{"formula": "CuTcO4", "sg": "Cmcm", "xc": "DFT-r2SCAN", "energy separation between the two highest valence bands [eV]": 0.70}
{"formula": "InHg7S6Cl5", "sg": "#2", "xc": "r2SCAN+rVV10", "energy separation between the two highest valence bands [eV]": 0.06}